compound	space group	case	theory	remark	result
gaseous Co(MeCp)2	-	-	PBE0-D3(BJ)	a ground state's spin is unsure	energy of the quartet relative to the doublet 22.0 kJ/mol
gas-phase InF⁺ production via e⁻ + InF(NH<sub>2</sub>) → InF⁺ + NH<sub>2</sub> + 2e⁻	-	-	CCSD(T)//ωB97X-D3(BJ)	not checked against measurements	thermochemical onset at 0 K 10.85 eV
the product complex of the gas-phase reaction Hf(N(CH3)2)4 + Si(OH)(NH2)3 → Hf(OSi(NH2)3)(N(CH3)2)3 + HN(CH3)2	-	singlet; second reactant: a molecular model of a silanol on nitride; surface modeled: silicon nitride	r²SCAN-D4//ωB97X-D3(BJ)	not checked against measurements	298 K enthalpy referenced to the isolated reactants -164.0 kJ/mol
adsorbed Mo(CO)6 on a bare β-Ga2O3 (010) surface	-	molecular adsorbate, areal density 0.73 nm⁻²	r²SCAN+rVV10	not checked against measurements; the surface is metastable, as it has a lower form	E<sub>slab</sub>+ads − E<sub>slab</sub> − E<sub>ads</sub>,free -1.72 eV
cubic ZnS	F-43m	twin lamella three spacings thick on (111), both boundaries taken together	r2SCAN meta-GGA	-	dilatation normal to the fault plane 0.018 angstrom; electron potential energy discontinuity at the fault, positive if higher on the cation-face side 0.021 eV
Si_Se in free-standing monolayer InSe	-	-	r²SCAN+rVV10	-	preferred charge state when the Fermi level lies at the middle of the band gap 0.00 e
reaction HCN* → CH* + N* on Si-terminated ZrSi2(021) (axes c < a < b)	-	-	harmonic transition-state theory on r²SCAN+rVV10//rev-vdW-DF2	the same calculation in rev-vdW-DF2 missed its lab check on barriers	log10 of the forward rate constant in s⁻¹ at 200 °C -1.0; log10 of the forward rate constant in s⁻¹ at 300 °C 1.6; log10 of the forward rate constant in s⁻¹ at 400 °C 3.3; base-10 logarithm of the per-site reverse rate constant in s⁻¹ at 300 °C and unit coverages -9.6; log10 of the reaction probability per gas-surface collision at 300 °C -0.1
β-Si3N4(0001) with 6.0 F and 6.0 NH per nm²	-	F atom (bonded to N of the surface) of reacted F2 (split into F (on N) and F (on Si)), adsorbate coverage of 0.67 per nm²	r²SCAN+rVV10	other products may be lower	F–N bond length to the surface 1.50 angstrom; height above the topmost non-hydrogen atom of the adsorbate-free surface -2.7 angstrom
the reaction cyclo[BBB]* → BBB* on Ir(211)	-	-	r²SCAN+rVV10//rev-vdW-DF2	not checked against measurements	reaction energy with each species adsorbed separately -0.78 eV
the gas-phase dissociative electron attachment e⁻ + Ge(OH)(dmap) → Ge(dmap) + OH⁻	-	dmap: 1-dimethylamino-2-propoxo	ωB97M-V//ωB97X-D3(BJ)	not checked against measurements	thermochemical onset at 0 K 2.72 eV
monoclinic InGaZnO<sub>4</sub>	P2/m	gallium vacancy complexed with a tin dopant on an indium site, Ga and Zn ordered in rows, charge -1, spin 1/2, on the In site with 6 O at a mean 2.19 Å, about C1 symmetry, nucleus: Sn with 6 O at 2.01 to 2.14 Å, part of the defect, 4.86 Å from the atom with the most spin	r²SCAN on HSE06 geometries	the isotropic part lacks core polarization	Fermi contact term of the ¹¹⁹Sn hyperfine interaction 15.2 MHz; anisotropic ¹¹⁹Sn hyperfine coupling constant b (A∥ = a + 2b) -0.38 MHz
atomic fluorine adsorbate on unpassivated RuO<sub>2</sub>(110)	-	0.85 adsorbates per nm²	RPBE	the same calculation in r2SCAN+rVV10 missed its lab check; the slab's magnetism is unchecked	E<sub>slab</sub>+ads − E<sub>slab</sub> − E<sub>ads</sub>,free -3.64 eV; adsorption energy relative to ½ F<sub>2</sub> -2.66 eV
amorphous In-Ga-Zn oxide (In:Ga:Zn = 2:3:1)	-	O atom (of a hydroxyl; neighbours Ga at 1.85 Å (which has 4 O), In at 2.21 Å (6 O); H at 1.000 Å; 1.0 Å from the defect) at interstitial H (charge +1; as a hydroxyl; nearest metals Ga at 2.4 Å, In at 2.6 Å, In at 2.9 Å, Zn at 3.0 Å and Ga at 3.1 Å)	r²SCAN ΔSCF	a learned potential made the glass; includes a lasting rearrangement of the glass; without the cell's charged background, about 0.2 eV higher per unit of positive charge	O 1s XPS binding energy shift vs. the mean over O atoms in the defect-free film 1.06 eV
regular network Ga-O bond near the interface of a-InGa<sub>3</sub>Zn<sub>2</sub>O<sub>8</sub> with an a-Al<sub>2</sub>O<sub>3</sub> overlayer	-	0.9 Å into the amorphous InGa3Zn2O8 from interface 2, total charge 0, reaction: Ga-O + H2O → Ga-OH + H-O	HISS	one path at one site in one model; the reactants have a lower arrangement; not checked against measurements	initial-state energy relative to the isolated neutral site and gas-phase H<sub>2</sub>O 0.92 eV
a-SiO<sub>2</sub> with a surface OH coverage of 4.1 per nm²	-	dichlorobis(cyclopentadienyl)hafnium adsorbed on a full inhibitor layer of acetic acid (bound by AcOH + OH* → C2H3O2* + H2O; 3.4 per nm²), A = 1.45 nm² per cell	ωB97M-V//r²SCAN+rVV10	not checked against measurements; one patch of a glass that a learned potential made; the slab has a lower form	E<sub>ads</sub> of the molecule (negative = bound) -1.05 eV
Y in place of Hf paired with a vacancy of O at the 180° domain wall on (010) in polar orthorhombic (Pca21) HfO2	-	with the tetragonal pattern kept and the polar layers in register, charge +1, defect at (0, 0, 0) and (0.25, -0.25, 0.25) of the non-polar parent's cell, 3-fold O site, one defect per 53 Å² of wall	HSE06 on r²SCAN+rVV10 geometries	not checked against measurements; uncorrected for its images' field, which can attract the wall	abs(E<sub>domain</sub> 1 − E<sub>domain</sub> 2) of the defect 0.068 eV